Calculations on the reaction [C6H6N]* + HfCp(NMe2)3 → NMe2* + [C6H6N]Hf(C5H5)(NMe2)2 (HfCp(NMe2)3 = (cyclopentadienyl)tris(dimethylamido)hafnium) at a full inhibitor layer of aniline (bound by aniline + OH* → C6H6N* + H2O; 4.2 per nm²) on a-HfO₂ slab with 6.7 surface OH per nm² (1.19 nm² supercell, gas pressure 10 Pa) with transition-state theory on HSE06-D3(BJ)//r²SCAN+rVV10 (remark: not checked against measurements; from a constrained structure, not a true saddle; one patch of a glass that a learned potential made; with estimated vibrations) yield a decadic logarithm of the rate coefficient in s⁻¹ for reaction out of the adsorbed state at 250 °C of -27.3.
With ωB97M-V//r²SCAN+rVV10, we obtain for MoOCl4 adsorbed on dried amorphous SiO2, with strained, exposed Si and 1.4 free OH per nm² (coverage 0.69 per nm², reacted: its Mo on 1 O, its O on 1 Si, inserted into a surface bond, and in the surface 1 Si-O bond opened) (remark: the same calculation in r2SCAN+rVV10 missed its lab check; one small patch, and a learned potential made the glass; the surface is metastable, as it has a lower form; other products may be lower) a reaction energy for chemisorption from the gas, with reaction at the surface (negative = exothermic) of -1.17 eV.
Calculations on the gas-phase reaction IrO2 → IrO + O with r²SCAN+rVV10//PBE0-D3(BJ) (remark: not checked against measurements; spin-orbit coupling is treated only roughly) yield a reaction enthalpy at 298 K of 547.0 kJ mol⁻¹.
Calculations on V substituting for Al at the unstable stacking fault for [001] slip on the (110) plane of RuAl (ruthenium monoaluminide) (space group Pm3̄m, no. 221) with r2SCAN (remark: this method probably overstates the magnetism) yield a local magnetic moment on V in the site adjacent to the fault plane of 0.11 μB and a magnetic moment of V far from the fault of 0.00 μB.
Calculations on interstitial Fe in cubic BAs (space group F-43m) (neutral, 2 unpaired electrons) with r2SCAN yield a direction-independent on-site spring constant k of iron of 10.2 eV/Å².
With r2SCAN, we obtain for an O atom (neighbours Zn at 1.85 Å (which has 3 O), In at 2.03 Å (4 O), In at 2.22 Å (6 O); 3.19 Å from the defect) at an O vacancy (charge +2; the missing O was bonded to 2 In and 1 Zn; nearest metals Zn at 2.0 Å, In at 2.0 Å, In at 2.6 Å, Ga at 3.1 Å and Ga at 3.2 Å) in amorphous InGaZnO₄ quenched at 270 K/ps (remark: such values missed their lab check; a learned potential made the glass) a NQCC C_Q for ¹⁷O of 5.88 MHz and an electric-field-gradient (EFG) asymmetry η of 0.47.
Calculations on a short-circuited W(110)/Hf₀.₅Zr₀.₅O₂(001)/W(110) capacitor with a polar Pca2_1 film (8 cation planes thick, ordered alloy, bcc W strained to fit the film, abrupt single-domain model, polarization counted from cubic fluorite, with 1 O added for each outermost cation at its top interface) with LDA on r²SCAN+rVV10 geometries (remark: not checked against measurements) yield a change in mean electron barrier of both interfaces on polarization reversal (Pup − P_down) of -0.48 eV and an energy difference between polarization states (up minus down) of -0.10 J m-2.
Calculations on H₃PO₄-induced scission of the Si–O linkage of Si(OH)₃-OH in the aqueous phase (extra explicit waters: 3, etchant: 1 M, mechanism: associative) with ωB97M-V/SMD//B3LYP-D4 (remark: this method missed its lab check; the change with temperature is unreliable) yield a maximum Gibbs energy rise from the reactants or any minimum to a later transition state at 80 °C of 74.2 kJ mol⁻¹, a common logarithm of the transition-state theory (TST) rate per bond per second in 1 molar etchant at 80 °C of 1.9, a maximum Gibbs energy rise from the reactants or any minimum to a later transition state at 160 °C of 91.6 kJ mol⁻¹ and a common logarithm of the transition-state theory (TST) rate per bond per second in 1 molar etchant at 160 °C of 1.9.